[PET-OMat-S (machine-learned potential)] Ti2NbPd (space group P4/mmm), (110) surface, 4.5 Å film: surface formation energy = 1.74 J m-2
[HSE06] Hf2Pt3Pd, slab cut parallel to the (110) plane, thickness t ≈ 7 Å: density of electronic states g(E) within roughly 0.2 eV on either side of the Fermi level = 0.288 states/eV per atom
[TASK] rock salt InSe (space group Fm-3m, No. 225), scandium substituting for indium (Sc_In), dopant: Sc, 6.25% (remark: doubtful: the k-mesh, or the interpolation on it, may be too coarse): density of electronic states g(E) within roughly 0.4 eV on either side of the Fermi level = 0.374 states/eV per atom
[HSE06] Cu2ZnGeTeSe3 (space group P1, No. 1): calculated band gap = 0.97 eV
[SCAN+rVV10] Mn6Si3Ge (space group R3m, No. 160) (remark: doubtful: it includes the strain energy of another functional's geometry): formation energy per atom = -0.15 eV atom⁻¹
[TASK] LaO2 (space group Immm, No. 71), gadolinium substituting for lanthanum (Gd_La), 1 out of 10: total spin moment per cell = 7 μ_B, highest spin magnetic moment among all atomic sites = 6.750 μ_B
[LDA] Bi2Sb2S3 (space group R-3m, No. 166), neutral sulfur-on-antimony antisite defect (S_Sb), 28 atoms per supercell: calculated highest occupied to lowest unoccupied eigenvalue gap = 0.000 eV
[HSEsol+SOC] La2RhSe (space group R-3m), (11-20) surface, 4.1 Å film: vacuum work function = 2.90 eV
[SCAN+rVV10] ScCuSnSe2Te (space group Cmcm, No. 63): calculated band gap = 0.00 eV
[HSE06] Nb4W3Mo4, slab cut parallel to the (110) plane, thickness ≈ 9 Å, indices referred to the ordered cell, Ta substituted for the outermost W: calculated band gap = 0.00 eV
[PBEsol] HfTiZr2Co2Si4 (space group C222) (remark: doubtful: it relaxed to a cell whose proportions differ from the given one's by over 8%): calculated band gap = 0.00 eV
[r2SCAN] Cd8S5SeTe2 (space group Pmm2), P substituting for Te, 1 in 4 (remark: doubtful: the moment doesn't fit the electron count, so bands are partly filled on this k-mesh): total spin moment per cell = 0.888 μ_B, highest spin magnetic moment among all atomic sites = 0.230 μ_B
[r2SCAN] SiO2 (space group I-42d, No. 122), lithium substituting for silicon (Li_Si), dopant: Li, 6.25%: a-axis length = 4.950 Å, unit-cell parameter c = 7.497 Å, average distance from the impurity site to the 4 nearest atoms = 1.830 Å, change in average atomic volume = 2.644 %
[HSE06] (001)-oriented WMo2Si6 surface (space group Fmmm, No. 69), 20.3-Å-thick slab (remark: doubtful: it includes the strain energy of another functional's geometry): surface formation energy = 2.50 J m-2
[r2SCAN] Sr3Al11 (space group C2/m), Tl substituting for Al (12-fold site), 1 in 22: density of electronic states g(E) within roughly 0.4 eV on either side of the Fermi level = 0.358 states/eV per atom
[r2SCAN] ζ′-Au5Sn, manganese substituting for gold (Mn_Au) (next to 9 Au and 3 Sn), 1 out of 20: average distance from the impurity site to the 12 nearest atoms = 2.922 Å, change in average atomic volume = -0.256 %
[PBEsol] Ga4Al4N7P (space group Pm), Pb substituting for Al (site 1 of 4), 1 in 8: energy of substitution = 5.12 eV
[r²SCAN+rVV10] TaCo2Ni (space group P4/mmm, No. 123), neutral cobalt-on-nickel antisite defect (Co_Ni), relative to the pure elements, supercell of 32 atoms (remark: doubtful: it includes the strain energy of another functional's geometry): formation enthalpy = 0.23 eV
[HSE06] ScFe2GeC (space group Cmcm, No. 63): calculated band gap = 0.00 eV
[PBEsol] tetragonal SrTiO3: formation energy per atom = -3.29 eV atom⁻¹; vs experiment: SrTiO3 (Pm-3m): formation enthalpy -398.9 kcal/mol, or -3.46 eV/atom
[WC] CdPo (space group F-43m), neutral Cd interstitial, 32-atom cell, Cd-rich (remark: doubtful: it includes the strain energy of another functional's geometry): formation enthalpy = 1.34 eV
[MACE-MPA-0+D3(BJ) (machine-learned potential)] InGa6Sb7 (space group Cm, No. 8), neutral indium-on-gallium antisite defect (In_Ga) (site 5 of 6), relative to the pure elements, supercell of 42 atoms: formation enthalpy = 0.17 eV
[r2SCAN] Li5CuO4 (space group C2/m, No. 12), cadmium substituting for copper (Cd_Cu), 1 out of 7: total spin moment per cell = 1 μ_B, highest spin magnetic moment among all atomic sites = 0.191 μ_B
[MS0] La5Au (space group P4/mmm, No. 123): density of electronic states g(E) within roughly 0.4 eV on either side of the Fermi level = 1.314 states/eV per atom